DFT results

amorphous Si₀.₀₇₉C₀.₉₂₁:H (37 at.% H, density 2.459 g/cm³) | r2SCAN+rVV10 (remark: a learned potential made the glass; the glass is under strong stress; this method failed its lab check; its conductivities tend to be low) | thermal conductivity (Allen-Feldman, 100 K) 0.385 W/m-K | thermal conductivity (Allen-Feldman, 150 K) 0.659 W/m-K | thermal conductivity (Allen-Feldman, 200 K) 0.903 W/m-K | thermal conductivity (Allen-Feldman, 250 K) 1.11 W/m-K | thermal conductivity (Allen-Feldman, 400 K) 1.54 W/m-K | thermal conductivity (Allen-Feldman, 500 K) 1.72 W/m-K
amorphous zirconium magnesium oxide (Zr₀.₅₇Mg₀.₄₃O₁.₅₇) | r2SCAN+rVV10 (remark: a learned potential made the glass; this method failed its lab check; its conductivities tend to be low) | thermal conductivity (Allen-Feldman, 600 K) 1.23 W/m-K
amorphous Zr76Ta24 oxide | r2SCAN+rVV10 (remark: a learned potential made the glass; this method failed its lab check; its conductivities tend to be low) | thermal conductivity (Allen-Feldman, 600 K) 1.11 W/m-K
amorphous HfScAlON (22.7 at.% Hf, 10.3 at.% Sc, 8.3 at.% Al, 29.3 at.% O and 29.3 at.% N) | r2SCAN+rVV10 (remark: a learned potential made the glass; this method failed its lab check; its conductivities tend to be low) | thermal conductivity (Allen-Feldman, 600 K) 0.943 W/m-K
amorphous silicon phosphorus germanium oxide (Si₀.₇₁P₀.₁₈Ge₀.₁₁O₂.₀₉) | r2SCAN+rVV10 (remark: a learned potential made the glass; this method failed its lab check; its conductivities tend to be low) | thermal conductivity (Allen-Feldman, 600 K) 0.919 W/m-K
amorphous Hf-Si-O (cation ratio Hf:Si = 62:38) | r2SCAN+rVV10 (remark: a learned potential made the glass; this method failed its lab check; its conductivities tend to be low) | thermal conductivity (Allen-Feldman, 600 K) 0.799 W/m-K
amorphous As-Se-Ge (34 at.% Se and 22 at.% Ge, balance As) | r2SCAN+rVV10 (remark: a learned potential made the glass; this method failed its lab check; its conductivities tend to be low) | thermal conductivity (Allen-Feldman, 100 K) 0.149 W/m-K | thermal conductivity (Allen-Feldman, 150 K) 0.159 W/m-K | thermal conductivity (Allen-Feldman, 200 K) 0.163 W/m-K | thermal conductivity (Allen-Feldman, 250 K) 0.166 W/m-K | thermal conductivity (Allen-Feldman, 400 K) 0.168 W/m-K | thermal conductivity (Allen-Feldman, 500 K) 0.169 W/m-K
amorphous zinc indium tungsten oxide (Zn₀.₆₉In₀.₂₄W₀.₀₇O₁.₂₆) | r2SCAN+rVV10 (remark: a learned potential made the glass; this method failed its lab check; its conductivities tend to be low) | thermal conductivity (Allen-Feldman, 600 K) 0.806 W/m-K
amorphous Pb50Bi30Te20 oxide | r2SCAN+rVV10 (remark: a learned potential made the glass; this method failed its lab check; its conductivities tend to be low) | thermal conductivity (Allen-Feldman, 100 K) 0.207 W/m-K | thermal conductivity (Allen-Feldman, 150 K) 0.261 W/m-K | thermal conductivity (Allen-Feldman, 200 K) 0.299 W/m-K | thermal conductivity (Allen-Feldman, 250 K) 0.324 W/m-K | thermal conductivity (Allen-Feldman, 400 K) 0.361 W/m-K | thermal conductivity (Allen-Feldman, 500 K) 0.372 W/m-K
amorphous zinc gallium oxide (Zn₀.₇₆Ga₀.₂₄O₁.₁₂) | r2SCAN+rVV10 (remark: a learned potential made the glass; this method failed its lab check; its conductivities tend to be low) | thermal conductivity (Allen-Feldman, 600 K) 0.857 W/m-K
amorphous Zn71Ga15W14 oxide | r2SCAN+rVV10 (remark: a learned potential made the glass; this method failed its lab check; its conductivities tend to be low) | thermal conductivity (Allen-Feldman, 600 K) 0.760 W/m-K
amorphous Zr64Hf36 oxide | r2SCAN+rVV10 (remark: a learned potential made the glass; this method failed its lab check; its conductivities tend to be low) | thermal conductivity (Allen-Feldman, 600 K) 1.11 W/m-K